Simulation summary

Sr4MgZnSb3As (Cm) by r2SCAN -> mean electron effective mass 0.31 electron masses
Hf5N2 (P-1), Ti at the Hf position (site 3 of 3), substituted fraction x = 1/20 by r2SCAN -> substitution energy 0.1 eV
VMoO5 (P4/n), Cr at the vanadium position, substituted fraction x = 1/4 by TASK -> net spin moment of the cell 4.991 μB, largest spin moment on one atom 2.228 μB
Ca3PtGa3Sn2 (P31m), In substituting for Sn, 1 in 6 by r2SCAN+D3(BJ)-ATM -> density of states within about 0.4 eV of the Fermi level 0.386 states/eV per atom